Computed values

| compound | space group | case | theory | remark | result |
|---|---|---|---|---|---|
| MoSi2 | I4/mmm | C11b structure, in tension along [100], other stresses relaxed | DFT (r2SCAN) | past the first instability in r2SCAN | stiffness of the softest long-wavelength acoustic wave (at 15% tensile strain) 67.7 GPa |
| SiCl3* → SiCl2* + Cl* on Ru(0001) | - | - | RPBE//rev-vdW-DF2 | - | activation barrier from the adsorbed reactant 0.21 eV |
| an adlayer of Al(CH3) on Cu(111) | - | 0.9 nm² cell | RPBE//rev-vdW-DF2 | not checked against measurements | mean formation energy per adsorbate (1.1 per nm², against Al(s), CH4(g) and H2(g)) 0.22 eV; mean formation energy per adsorbate (4.4 per nm², against Al(s), CH4(g) and H2(g)) 0.25 eV; mean formation energy per adsorbate (6.7 per nm², against Al(s), CH4(g) and H2(g)) 0.29 eV; mean formation energy per adsorbate (7.8 per nm², against Al(s), CH4(g) and H2(g)) 0.38 eV; mean formation energy per adsorbate (8.9 per nm², against Al(s), CH4(g) and H2(g)) 0.58 eV; mean formation energy per adsorbate (10.0 per nm², against Al(s), CH4(g) and H2(g)) 0.70 eV |
| initially bare Mo(110), after adsorbing 14.3 Cl per nm² | - | removal of one surface atom as MoCl4(g), 0.84 nm² cell | rev-vdW-DF2//r2SCAN+rVV10 | not checked against measurements; a rebuilt layer, which a real surface needn't reach; an upper bound | removal energy (at the easiest site found, with any ligands taken from the surface) -0.14 eV |
| SiH2Cl on CH3CH(CH3)O-covered C54 TiSi2(111) (Si-terminated, initially 4.4 CH3CH(CH3)O/nm²) | - | 1.36 nm² cell | rev-vdW-DF2 | this method missed its lab check on clean surfaces; the surface itself rearranges; the layer has a lower arrangement that the search missed; the search may have missed a lower arrangement of the layer | formation energy (against SiH4(g), HCl(g) and H2(g)) -0.19 eV; change in adsorption energy from the clean surface (positive if weaker) 1.15 eV |
| interstitial Rh atom in amorphous hydrogenated silicon nitride, a-SiN:H, containing 20 at.% H | - | charge +2, Fermi level at mid-gap, mean over cells' lowest sites | HSE06 on r2SCAN geometries | not checked against measurements; the glass is a bond-switching model; the glass settled further in some cells; the guest binds to a flaw of the glass in some cells | solution energy (against a free Rh atom) -1.29 eV |
| interfacial Co at coincident Cu(111)/w-AlN(000-1) (N-terminated) | - | one solute atom per 0.72 nm², matched at 13:9 surface cells, rotated by 13.9°, AlN strained by -2.2% and -2.2% | DFT (r2SCAN) | not checked against measurements; an idealized interface, with no sites tried inside the AlN; the fracture surfaces are metastable; the conductor would break within itself first | free-surface segregation energy from a substitutional site in bulk Cu (negative if bound) (solute on the Cu fracture surface) -0.01 eV |
| GaN | P6_3mc | wurtzite structure, under a constant hydrostatic pressure of 4 GPa, in tension along [0001], other stresses relaxed, stress and strain counted from the hydrostatic state | DFT (r2SCAN) | - | volume change (at 15% tensile strain) 11.6 %; volume change (at 16.2% tensile strain) 13.0 %; volume change (at 17.5% tensile strain) 14.4 % |
| PdBe5 | F-43m | r2SCAN structure | PBEsol + Boltzmann transport with a constant mean free path | not checked against measurements | transverse orbital magnetoresistance Δρ/ρ (averaged over three axes, with field times mean free path at 100 T nm) 0.97 %; transverse orbital magnetoresistance Δρ/ρ (averaged over three axes, with field times mean free path at 1000 T nm) 68 %; longitudinal orbital magnetoresistance Δρ/ρ (averaged over three axes, with field times mean free path at 100 T nm) 0.21 %; longitudinal orbital magnetoresistance Δρ/ρ (averaged over three axes, with field times mean free path at 1000 T nm) 4.3 % |
| rutile phase of TiO2 | - | (001) film strained 50% of the way to the lattice of IrO2, space group P42/mnm | DD-PBE0 on r2SCAN+rVV10 geometries | not checked against measurements | calculated band gap 3.01 eV |
| polar o-HfO2 with 3.12% of the cations replaced by Sr and 1.56% of the O sites left vacant as compensation | - | (001) film at -2% biaxial strain, one quasi-random Hf31SrO63 cell | DFT (LDA) | not checked against measurements | mean static permittivity (at fixed strain) 20.0; static permittivity normal to the film (at fixed strain) 21.1; mean optical permittivity 5.12; static permittivity along the long axis a (at fixed strain) 17.9; static permittivity along b (at fixed strain) 20.9; static permittivity along the polar axis c (at fixed strain) 21.1 |
| gas-phase reaction AsBr → As + Br | - | - | r2SCAN-D4//PBE0-D3(BJ) | - | bond dissociation enthalpy at 298 K 271.2 kJ/mol |
| amorphous SiO2 with 4.1 OH per nm² | - | reaction O-H* + (O)2Hf(NEtMe)2* → (O)3Hf(NEtMe)* + HNEtMe (later ligand exchange; following O-H* + Hf(NEtMe)4 → O-Hf(NEtMe)3* + HNEtMe and then O-H* + O-Hf(NEtMe)3* → (O)2Hf(NEtMe)2* + HNEtMe; the grafted Hf is bonded to two O of the surface), 1.45 nm² cell | r2SCAN+rVV10 | not checked against measurements; may be largely strain; one patch of a glass that a learned potential made | reaction energy (to the separated products) 0.26 eV; reaction energy (to the adsorbed products, before desorption) -0.85 eV; desorption energy of the gaseous product 1.11 eV |
| elementary step AlClI3* → AlI3* + Cl* at the Al/Ni-terminated (110) surface of NiAl | - | - | optB88-vdW//rev-vdW-DF2 | this method puts whole depositions too far uphill; an adsorbate has partly split | reaction energy (each species adsorbed separately) 0.37 eV |
| amorphous ternary oxide containing indium and gallium in a mole ratio of 3 to 1 | - | Ga atom (bonded to 4 O at 1.81 to 1.90 Å) (the lower in coupling of 2 such), defect-free, quenched sample 2 | r2SCAN with semicore states | such values missed their lab check; a learned potential made the glass | quadrupole coupling C_Q of ⁷¹Ga -12.2 MHz |
| alpha-Co | P6_3/mmc | - | rev-vdW-DF2 | - | shortest Co-Co distance 2.460 Å |